Calculated properties

Formula & Space group & System & Method & Result \\
\hline
orthorhombic barium metasilicate & - & substitutional Al impurity at the Si site & HSE06 & (0/+1) CTL above the VBM 1.09 eV; (0/+1) CTL below the CBM 5.30 eV; (-1/0) CTL above the VBM 1.32 eV; (-1/0) CTL below the CBM 5.07 eV \\
Ba2ZnSb2 & No. 72 & substitutional vanadium impurity at the Zn site & r²SCAN+rVV10 with HSE06 band edges & (0/+1) CTL above the VBM 0.49 eV; (0/+1) CTL below the CBM 0.31 eV \\